compound & space group & case & method & remark & result \\
\hline
La2Pt4SnSi3 & C222 & - & r2SCAN+rVV10 & - & density of states within about 0.4 eV of the Fermi energy 0.477 states/eV per atom \\
EuLaI₄ & C2/c, monoclinic & - & DFT (PBEsol) & doubtful & density of states within about 0.4 eV of the Fermi energy 0.640 states/eV per atom \\
ThCo₉Si₂ & I4₁/amd, tetragonal & neutral v_Si center, 24-atom simulation cell & HSE06 hybrid DFT & - & density of states within about 0.4 eV of the Fermi energy 0.363 states/eV per atom; spin polarization P close to the Fermi level -10.96 %; total magnetization of the cell 30.08 μ_B; highest spin magnetic moment among all atomic sites 1.990 μ_B \\
CrPd₈ & I4/mmm, tetragonal & - & MACE-MPA-0 (machine-learned potential) & - & V/N 15.3 A^3/atom \\
BiGaO₃ & P2₁/c, monoclinic & (0 0 1)-oriented surface, 7.5 Å thick & HSE06 hybrid DFT & - & surface formation energy 0.37 J/m² \\
TiAgAl₂ & I4̄m2, tetragonal & - & DFT (PBEsol) & - & elastic tensor component C13 81.85 GPa; elastic tensor component C33 166.0 GPa; elastic tensor component C44 51.54 GPa; Poisson's ratio νH in the Hill approximation 0.296; vL (polycrystal) 5.825 km/s; transverse acoustic velocity vT in polycrystalline form 3.135 km/s \\
Hf₃Zr₂S₅Se₅ & Cm, monoclinic & sheet, 2-layer & DFT-LDA & doubtful & electron affinity χ 5.36 eV \\
CaCrF₆ & R3̄, rhombohedral & - & r2SCAN meta-GGA & - & highest spin magnetic moment among all atomic sites 1.724 μ_B \\